Calculated properties

Q: What does r2SCAN with semicore states give for a Ga atom (bonded to 4 O at 1.83 to 1.98 Å) in amorphous Ga-Zn oxide (Ga:Zn = 5:1) (defect-free, quenched sample 8) (remark: such values missed their lab check; a learned potential made the glass)?
A: The quadrupole coupling C_Q of ⁷¹Ga is -28.1 MHz.